First-principles data

Task: estimate the r2SCAN on HSE06 geometries result for the (Ta_Hf–Sr_Hf) defect complex in monoclinic HfO₂ (charge -2, spin 1/2, about C1 symmetry, nucleus: Hf with 7 O at 2.05 to 2.23 Å, 3.4 Å from the atom with the most spin) (remark: hardly checked against measurements for such a metal; the isotropic part lacks core polarization).
Answer: A_iso(¹⁷⁷Hf) 18.6 MHz and ¹⁷⁷Hf anisotropic hyperfine parameter b (A∥ = a + 2b) -0.27 MHz